Calculated properties

PBE gives ordered Hf0.5Zr0.5O2 (space group #88) an enthalpy of formation of -3.49 eV per atom.
PBE gives V2HfTa2C5 (space group Imm2) an enthalpy of formation of -0.60 eV per atom.